DFT results

When monoclinic (P21/c) ZrO2 with La on 6.25% of the cation sites and compensating vacancies on 1.56% of the O sites (clamped to the polar phase's (111) plane at 0% biaxial strain, in its own lowest orientation, one quasi-random Zr30La2O63 cell) is calculated with LDA (remark: not checked against measurements), the tr(ε^S)/3 (static, relative) is 21.8, the out-of-plane static dielectric constant (constant strain, long axis ~55° and twofold axis ~55° from the film normal, normal inside the obtuse angle) is 23.2, the ⟨ε_∞⟩ is 5.50, the minimum principal value of the static relative permittivity tensor at fixed strain is 20.4, the middle eigenvalue of the static dielectric tensor at fixed strain is 21.4 and the largest principal static relative permittivity ε^S is 23.8.

When reacted W(CO)6 (split into C5O5W (on Co) and CO (on Co)) on bare Co(0001) slab (surface concentration Γ = 1.19 nm⁻²) is calculated with r2SCAN on r2SCAN+rVV10 geometries (remark: other products may be lower), the post-adsorption work function φ is 5.46 eV.

We ran r2SCAN+rVV10 on O-deficient, Al-doped monoclinic Hf0.5Zr0.5O2 (P21/c), 6.25% of cation sites holding Al and 1.56% of O sites empty for charge neutrality (+2% biaxial strain relative to the polar phase's (111) plane, lowest-energy orientation for this phase, one Hf15Zr15Al2O63 SQS cell) and found that its effective coordination number of O is 3.3 and its mean bond length at O sites is 2.111 Å.

We ran PBEsol on r2SCAN+rVV10 geometries on a free-standing (-111) film of 6 cation layers cut from monoclinic (P21/c) HfO2 (bare, doped with 1 N for O and 1 F for O per 44 Å² cell, dopants in the middle layers) (remark: not checked against measurements) and found that its solution energy (taking up HF and NH3 and giving off H2O) is 1.656 eV per N and its magnitude of the doping-induced change in the vacuum-level step is 0.11 eV.

When SiMe3(NMe2) adsorbed on fluorinated bixbyite Y2O3(111), with 3.1 bridging F per nm² (molecular adsorbate, areal density 0.52 nm⁻²) is calculated with r2SCAN+rVV10, the shortest N(adsorbate)-Y(surface) bond length is 2.81 Å, the largest change in d(Si–N) from the free to the adsorbed molecule is 0.066 Å and the largest change in d(C–N) from the free to the adsorbed molecule is 0.028 Å.

When Al-doped tetragonal (P42/nmc) ZrO2 with Al on 6.25% of cation sites and compensating vacancies on 1.56% of O sites (-1% biaxial strain relative to the polar phase's (111) plane, lowest-energy orientation for this phase, one Zr30Al2O63 SQS cell) is calculated with r2SCAN+rVV10 (remark: this method missed its lab check; the polar phase is strongly distorted), the total energy relative to the ferroelectric orthorhombic (Pca2_1) film is -10.2 meV per formula unit.

We ran r2SCAN+rVV10 on the polar Pca2₁ phase of ZrO2 with 3.12 cat.% Mg and compensating vacancies on 1.56% of O sites (Zr31MgO63 SQS (one configuration), (001) film strained biaxially by -3%, collective polarization reversal with role reversal of polar and spacer layers) (remark: not checked against measurements) and found that its energy barrier for polarization reversal is 53.3 meV per formula unit, its energy of the switched state relative to the initial state, with the dopant sites unchanged is 29.1 meV per formula unit and its ½ΔP on switching, c-axis component is 59.3 μC cm⁻².

When Mg on Hf's site in a stack of monoclinic HfO2(010) between TiN(001) electrodes with 3.7 more O per nm² (interface 1, m-HfO2 side, 3.2 Å from the electrode's surface plane, site bonded to 6 O, 9.4×10¹³ /cm²) is calculated with PBEsol (remark: one site in one model; not checked against measurements), the formation energy at the electrode's Fermi level (against hcp Mg and hcp Hf) is 2.18 eV.

When BHOC(CF3)(CHC(CF3)(O))* on Ir(111) is calculated with optB88-vdW//rev-vdW-DF2 (remark: the same calculation in rev-vdW-DF2 missed its lab check; some starts fell apart, so it may be short-lived), the ΔE_f (references: BH3(g), H2O(g), CH4(g), HF(g), H2(g)) is 6.00 eV.

When polar orthorhombic HfO2 (space group Pca2_1) with 12.5% of the cations replaced by Sc and 12.5% by Ta (zero stress, single Hf24Sc4Ta4O64 SQS, homogeneous polarization switching via the tetragonal phase) is calculated with LDA (remark: not checked against measurements; the tetragonal structure is distorted), the energy barrier for polarization reversal is 81.7 meV per formula unit, the energy of the switched state relative to the initial state, with the dopant sites unchanged is -0.5 meV per formula unit and the ½ΔP on switching, c-axis component is 57.8 μC cm⁻².

We ran transition-state theory on optB88-vdW//r2SCAN+rVV10 on the reaction [C2H3O2]* + Ru(dmbd)(CO)3 → [C2H3O2]Ru(dmbd)(CO)2* + CO (Ru(dmbd)(CO)3 = tricarbonyl(2,3-dimethylbutadiene)ruthenium) at a full inhibitor layer of acetic acid (bound by AcOH → C2H3O2* + ½ H2; 7.6 per nm²) on Ru(0001) (clean surface) (1.57 nm² supercell, gas pressure 10 Pa) (remark: not checked against measurements; an unconfirmed saddle; with estimated vibrations) and found that its log10 of the site-normalized net reaction rate in s⁻¹ at 150 °C, with competing channels neglected is -24.1, its log10 of the site-normalized net reaction rate in s⁻¹ at 250 °C, with competing channels neglected is -20.0 and its log10 of the site-normalized net reaction rate in s⁻¹ at 350 °C, with competing channels neglected is -17.3.

When tricarbonyl(trimethylenemethane)ruthenium adsorbed on a full inhibitor layer of tris(dimethylamino)(methyl)silane (bound by SiMe(NMe2)3 + H* → SiC5H15N2* + C2H7N; 0.7 per nm²) on methylated amorphous SiO2 with 2.8 Si-CH3/nm² and 1.4 OH/nm² (model of SiOCH) (surface cell area 1.45 nm²) is calculated with transition-state theory on ωB97M-V//r2SCAN+rVV10 (remark: not checked against measurements; one patch of a glass that a learned potential made; the slab may have a lower form; with estimated vibrations), the log10[k_des,mol (s⁻¹)] at 150 °C is 11.8 and the log10[k_des,mol (s⁻¹)] at 250 °C is 13.0.

When the vapor-phase oxidative addition (OA) step RhCl(CO) + CH3CH2I → Rh(C2H5)ClI(CO) is calculated with PW6B95-D3(BJ)//ωB97X-D3(BJ) (remark: the same calculation in ωB97M-V missed its lab check on activation energies; backside and radical paths weren't searched), the activation enthalpy at 298 K relative to the separated reactants on the triplet surface is 29.3 kJ mol⁻¹.

When decohesion between adjacent (211) planes in cubic RuAl [No. 221] (cleaved between atomic layers 1.22 Å apart, each surface terminated by both Ru and Al) is calculated with r2SCAN (remark: r2SCAN probably overstates the clean faces' magnetism), the largest magnetic moment on any atom after rigid separation by 3.6 Å is 0.45 Bohr magnetons and the maximum atomic moment m_max in the large-separation limit of rigid cleavage is 0.48 Bohr magnetons.

We ran PBEsol ΔSCF on r2SCAN geometries on Ga on Ti's site in rutile TiO2 [P42/mnm] (charge -1, atom: Ti with 6 O at 1.90 to 2.05 Å, 3.5 Å from the defect) (remark: such values missed their lab check, which had only other elements) and found that its Ti 2p core-level shift (CLS) referenced to the ideal bulk crystal is -0.04 eV.

We ran rev-vdW-DF2 on the band of the symmetric Si-C stretch of CH3 bonded to Si (one mode per cell) at the reacting site after the step O-H* + SiMe3(NMe2) → O-SiMe3* + HNMe2 on hydroxylated wurtzite ZnO(0001) surface at a bridging OH coverage of 5.6 nm⁻² (1.1 nm² surface cell) (remark: not checked against measurements; the slab has an unscreened polarization field; the product may have lower forms) and found that its IR intensity per cell with the field normal to the surface is 0.0 km/mol.

We ran ωB97M-V//ωB97X-D3(BJ) on the gas-phase dissociation ZnMe(StBu)⁺ → ZnMe⁺ + StBu (remark: not checked against measurements) and found that its ΔE of dissociation at 0 K is 2.46 eV.

When an Al atom (bonded to 5 O at 1.79 to 1.94 Å; 2.3 Å from the defect's centre; 5.5 Å into the amorphous Al2O3 from the interface) at an O vacancy (charge 0; 4.2 Å into the amorphous Al2O3 from the interface) in a stack of bilayer of a-Al2O3 on top of a-In3GaZn2O8 is calculated with HSE06 ΔSCF (remark: atoms' shifts narrowly missed their lab check; one small model of the interface; the frozen core made Al's shifts 12% off in test molecules), the aluminum 2p binding energy minus its average over the interior of the amorphous Al2O3 lacking the defect is -0.04 eV.

When the recoil ejection of SiF3 from the surface of surface formed when 13.5 F atoms per nm² are added to clean Si(100) with p(2×2) dimer buckling (SiF3 recoiling as a unit along the outward normal, bound to the surface by 1 Si–Si bond, its Si initially 1.24 Å below the uppermost atom, 1.18 nm² supercell at 0 K) is calculated with r2SCAN molecular dynamics (remark: not checked against measurements), the estimated residual outward kinetic energy of SiF3 after escape, for a recoil energy of 4.865 eV is 0.15 eV.

When the exchange reaction SiH2I2(g) + AlCl3(g) → SiHClI2(g) + AlHCl2(g) is calculated with ωB97X-D3(BJ), the entropy change of the reaction at 298 K and 1 bar is 11.6 J/(mol K) and the ΔZPE of reaction is -3.3 kJ mol⁻¹.

We ran r2SCAN+rVV10 on an inhibitor layer of acetylacetone (enol) (bound by Hacac + OH* → C5H7O2* + H2O) on Cu native-oxide surrogate, Cu2O(100) with 5.6 bridging OH per square nanometer (1.43 nm² surface unit cell, packing density 0.7 molecules/nm²) and found that its van der Waals surface coverage is 0.22, its largest opening diameter is 9.3 Å and its mean h_top of the molecules, measured from the surface is 3.6 Å.

We ran ωB97M-V//ωB97X-D3(BJ) on dissociative ionization of gaseous SiH3(NiPr2) to SiH3⁺ + NiPr2 + 2e⁻ by electron impact (remark: not checked against measurements) and found that its 0 K thermochemical threshold energy is 11.76 eV.

We ran transition-state theory with Eckart tunneling on r2SCAN-D4//ωB97X-D3(BJ) on the gas-phase ligand exchange MoOCl3 + BH3 → MoH(O)Cl2 + BH2Cl (remark: not checked against measurements; in ωB97M-V at 300 °C it's limited by collisions, so only an upper bound; overstated, as the saddle lies below the reactants) and found that its log10 rate constant (cm3 molecule-1 s-1, 100 °C, high-P limit) is -9.2, its log10 rate constant (cm3 molecule-1 s-1, 200 °C, high-P limit) is -9.2, its log10 rate constant (cm3 molecule-1 s-1, 300 °C, high-P limit) is -9.2 and its log10 rate constant (cm3 molecule-1 s-1, 400 °C, high-P limit) is -9.3.

We ran PBEsol on HSE06 geometries on a Si antisite on the Hf site (SiHf) in tetragonal HfSiO4 [No. 141] (charge -1, spin 1/2, about C1 symmetry, nucleus: Hf with 8 O at 2.07 to 2.27 Å, 6.85 Å from the atom with the most spin) (remark: the isotropic part lacks core polarization) and found that its Hf-177 isotropic HFCC is 3.35 MHz and its axial part (A∥ − A_iso)/2 of the ¹⁷⁷Hf hyperfine tensor is 0.17 MHz.